First-principles data

| formula | case | functional | remark | ΔE_seg, most stable site, referenced to the like site in bulk NiSi (negative for binding) [eV] |
|---|---|---|---|---|
| MnP-type NiSi (111) twin boundary with Ti in place of Si | areal solute density 0.88 atoms/nm² | RPBE | not checked against measurements | -0.39 |